First-principles data

| Compound | Symmetry | Case | Theory | Remark | Result |
|---|---|---|---|---|---|
| MoRu | P-6m2 | -3.6% biaxial strain in the (0001) plane | r2SCAN meta-GGA | - | density of electronic states g(E) within roughly 0.2 eV on either side of the Fermi level 0.727 states/eV per atom; average band velocity magnitude at E<sub>F</sub> 6.287 10⁵ m/s; strain energy per atom 82.63 meV atom⁻¹; average in-plane stress (tensile positive) -26.77 GPa |
| ReMo<sub>2</sub>WSe<sub>8</sub> | P-6m2 | - | GFN1-xTB (tight binding) | doubtful: it relaxed to a cell whose proportions differ from the given one's by over 8% | density of electronic states g(E) within roughly 0.4 eV on either side of the Fermi level 0.269 states/eV per atom |